Computed values

Crystal, Symmetry, System, Theory, Result
gadolinium bismuth oxide Gd₂BiO₂, "I4/mmm, tetragonal", "(100) surface plane, 7.7 Å thin film", PET-OMat-S (machine-learned potential), surface formation energy 0.74 J/m²
manganese iron arsenide MnFeAs, "F4̄3m, cubic", "Mo-on-Mn substitution, substituted fraction x = 1/8", PBEsol+DMFT, long-time d-shell moment in the paramagnet (maximum over sites) 2.893 μB; max. d-shell μ_inst 3.240 μB